Task: estimate the RPBE result for hcp-Ru STGB (10-12)[1-210] with Pd solute (areal solute density 1/0.69 nm⁻²) (remark: the same calculation in r2SCAN missed its lab check).
Answer: solute segregation energy to the lowest-energy site from a substitutional site in bulk Ru (negative if bound) -0.33 eV

Q: What does DFT-r2SCAN give for Ta at the coincidence-site interface formed by Ru(0001) and 3C-SiC(111) with Si termination (one solute atom per 0.76 nm², with SiC strained 1.4% and 1.4% to fit a 4:3 surface-cell match at 30° rotation) (remark: not checked against measurements; an idealized interface, with no sites tried inside the SiC)?
A: The solute segregation energy to the lowest-energy site from a substitutional site in bulk Ru (negative if bound) is -0.90 eV.

Q: What does DFT-r2SCAN give for Ni at the coincidence interface between Ru(0001) and β-Si3N4(0001) (Ru-site substitutional solute 1.1 Å off the interface plane, 1 solute per 1.58 nm², 25:3 surface-cell ratio, 30° in-plane rotation, Si3N4 under 2.6% and 2.6% strain) (remark: not checked against measurements; an idealized interface, with no sites tried inside the Si3N4)?
A: The E_seg vs. substitutional solute in bulk Ru (E_seg < 0: segregation favored) is -0.49 eV.

Q: What does DFT-r2SCAN give for Al solute at the Ru(0001)∥bcc-Ta(110) CSL interface (substituting on the most open Ru site, one solute atom per 0.76 nm², matched at 6:5 surface cells, rotated by 19.5°, Ta strained by 0.2% and -1.8%) (remark: not checked against measurements; an idealized interface, with no sites tried inside the Ta)?
A: The E_seg vs. substitutional solute in bulk Ru (E_seg < 0: segregation favored) is -0.09 eV.

Task: estimate the DFT-r2SCAN result for Co at the coincidence interface of Ru(0001) with TiN(001) (substituting for Ru 1.1 Å from the interface plane, one solute atom per 1.01 nm², matched at 16:11 surface cells, rotated by 4.3°, TiN strained by 3.1% and -0.2%) (remark: not checked against measurements; an idealized interface, with no sites tried inside the TiN).
Answer: E_seg vs. substitutional solute in bulk Ru (E_seg < 0: segregation favored) -0.55 eV

Q: What does DFT-r2SCAN give for tungsten at the coincidence-lattice interface between Ru(0001) and the Ta-terminated (0001) face of WC-type TaN (one solute atom per 1.01 nm², with TaN strained 2.2% and 2.2% to fit a 16:13 surface-cell match at 13.9° rotation) (remark: not checked against measurements; an idealized interface, with no sites tried inside the TaN)?
A: The solute segregation energy to the lowest-energy site from a substitutional site in bulk Ru (negative if bound) is -0.12 eV.